Computed values

Compound, System, Method, Remark, log10 k_HPL at 100 °C (k in cm³/molecule/s), log10 k_HPL at 200 °C (k in cm³/molecule/s), log10 k_HPL at 300 °C (k in cm³/molecule/s), log10 k_HPL at 400 °C (k in cm³/molecule/s)
WOF₄ + PH₃ → WO(PH₂)F₃ + HF (gas-phase protonolysis), -, transition-state theory with Eckart tunneling on PW6B95-D3(BJ)//ωB97X-D3(BJ), the same calculation in ωB97M-V missed its lab check on rates, -29.6, -26.1, -23.9, -22.2
protolytic cleavage of a ligand from Ga(CH₃)₃ by (CH₃)₂NNH₂ yielding Ga(CH₃N(CH₃)NH)(CH₃)₂ and CH₄ in the gas phase, -, transition-state theory with Eckart tunneling on CCSD(T)//ωB97X-D3(BJ), "the same calculation in ωB97M-V missed its lab check on rates; its basis overbinds saddles with such heavy atoms, so the barrier is probably too low", -22.5, -21.1, -20.0, -19.2
the gas-phase ligand exchange WHBr4 + BH3 → WH2Br3 + BH2Br, -, transition-state theory with Eckart tunneling on ωB97M-V//ωB97X-D3(BJ) (ωB97X-V for some structures), "not checked against measurements; a far lower saddle may exist; overstated, as the saddle lies below the reactants; another path may be far faster; strong spin-orbit coupling is left out", -9.8, -10.5, -11.0, -11.3
the gas-phase reaction Hf(CH3O)(MeCp)2(CH3) + cyclo[OSiH2OSiH2OSiH2] → Hf(OSiH2OSiH2OSiH2CH3)(CH3O)(MeCp)2, second reactant: a molecular model of a siloxane ring of three Si; surface modeled: silica, transition-state theory with Eckart tunneling on PBE0-D3(BJ)//ωB97X-D3(BJ), "not checked against measurements; part of the path wasn't followed, so the barrier may be higher", -29.7, -26.9, -25.1, -23.8